| formula | system | theory | interatomic distance between bonded P and C atoms [angstrom] | interatomic distance between bonded P and Au atoms [angstrom] |
|---|---|---|---|---|
| gaseous trimethyl(trimethylphosphine)gold (AuMe3(PMe3)) | P atom (bonded to 3 C and Au), gas phase, single molecule | r2SCAN+rVV10 | 1.82 | 2.32 |